Calculated properties

[r2SCAN+rVV10 with HSE06 band edges] 1T-HfS2 (P-3m1), Bi on S's site (remark: not converged with the cell's size; spin-orbit coupling matters here, and is left out; a charge may not be stable; an unsure finite-size correction; this method missed its lab check): (5+/4+) level relative to the valence band maximum = 0.23 eV, (5+/4+) level's depth below the conduction band minimum = 1.62 eV
[DD-RSH-CAM] Zn7MgSe8 (F-43m), Li at the Mg position (LiMg), alloy with ordered site occupancies (remark: this method missed its lab check): (+/-) level relative to the valence band maximum = 0.42 eV, (+/-) level's depth below the conduction band minimum = 2.78 eV